underdense amorphous InGaZnO₄ of density 5.24 g/cm³, O atom (bonded to 2 Ga and 1 Zn; 2.57 Å from the defect) at interstitial H (charge -1; as a hydroxyl; nearest metals Ga at 2.4 Å, Zn at 2.5 Å, Ga at 2.6 Å, Zn at 2.6 Å and Zn at 3.0 Å) | LAK on r²SCAN geometries (remark: such values missed their lab check; a learned potential made the glass; metals trap two of the electrons, and in HSE06 such forms are almost never as stable as charge +1; includes a lasting rearrangement of the glass) | oxygen-17 quadrupolar coupling C_Q: 4.49 MHz